First-principles data

Crystal  Case  Method  Average length of the stretching bonds [Å]
hydroxylated α-cristobalite SiO2(101) (single silanols, 4.9 OH/nm²)  band of the antisymmetric Si-O stretch of O bonded to two Si (one mode per cell) at the reacting site before the step O-SiMe3* + AlMe3 → O-AlMe2* + SiMe4 (earlier: SiMe3(NMe2) binds at O-H and loses NMe2 as HNMe2), 1.6 nm² supercell  GGA-PBEsol  1.637